First-principles data

According to DFT (r2SCAN), lead chromate in No. 14 has an electron mass (at 4° from a) of 0.51 m_e, an electron mass (along b) of 2.3 m_e and an electron mass (at 4° from the normal to the ab plane) of 2.7 m_e.

According to DFT (r2SCAN), sodium bromate in No. 198 has an elastic constant (C11) of 62.5 GPa, an elastic constant (C12) of 17.7 GPa and an elastic constant (C44) of 16.7 GPa. When it is measured, the C11 is 57.3 GPa (single crystal), the C12 is 17.6 GPa (single crystal) and the C44 is 15.05 GPa (single crystal).